Computed values

compound; symmetry; method; formation energy from the elements [eV per atom]
Ba2Ag2CoO2Se2; I4/mmm; DFT (PBEsol); -1.28